DFT results

AgCl12NbTa (P1, #1) by r²SCAN+D3(BJ)-ATM => energy of mixing from Ta2AgCl12 and Nb2AgCl12 in the P-1 structure -0.034 meV/atom